Task: estimate the LDA result for Pd6CoAl2 [Fmmm].
Answer: average DOS within approximately ±0.2 eV of the Fermi level 0.989 states/eV per atom, degree of spin polarisation around E_F -65.73 % and largest local spin magnetic moment μ_spin 1.707 Bohr magnetons

Q: What does r2SCAN give for CaNiSn [P4/nmm]?
A: The volume per atom is 22.5 Å³ per atom.